Q: What does rev-vdW-DF2 give for solid La(C13H28N3)(C5H5)2 (C13H28N3 has SMILES CC(C)N=C([N-]C(C)C)N(C(C)C)C(C)C) (hypothetical molecular crystal built by substitution into the Y analogue's structure, P21/c, 4 f.u. per primitive cell)?
A: The average lanthanum–nitrogen bond length is 2.473 Å, the average lanthanum–carbon bond length is 2.836 Å, the intermolecular d_min(C···H) is 2.61 Å, the intermolecular d_min(H···H) is 2.28 Å, the intermolecular d_min(C···C) is 3.58 Å and the intermolecular d_min(La···C) is 4.36 Å.